{"formula": "FeRu₂Rh₉", "sg": "#123", "xc": "r2SCAN meta-GGA", "DOS at E_F [per eV per atom]": 0.98}
{"formula": "NiAuSe₄", "sg": "#10", "xc": "r2SCAN meta-GGA", "DOS at E_F [per eV per atom]": 0.23}